We ran r2SCAN+rVV10 on tungsten(IV) sulfide (WS₂) (P6₃/mmc, hexagonal) (2H polytype, [21̄1̄0] uniaxial tension, all other stress components zero) (remark: the structure may change to another form before the highest stress) and found that its W-S bond length (most elongated bond of this type) under a tensile strain of 15.3% is 2.496 Å, its W-S bond length (most elongated bond of this type) under a tensile strain of 15.6% is 2.498 Å, its W-S bond length (most elongated bond of this type) under a tensile strain of 15.9% is 2.500 Å, its W-S bond length (most elongated bond of this type) under a tensile strain of 16.2% is 2.500 Å, its W-S bond length (most elongated bond of this type) under a tensile strain of 16.6% is 2.503 Å and its W-S bond length (most elongated bond of this type) under a tensile strain of 16.9% is 2.504 Å.